Calculated properties

monoclinic HgPb2I3Cl (space group No. 8); vdW-DF-cx (remark: doubtful: it includes the strain energy of another functional's geometry); energy of mixing from HgPb2Cl4 and HgPb2I4 in the C2/m structure 8.893 meV/atom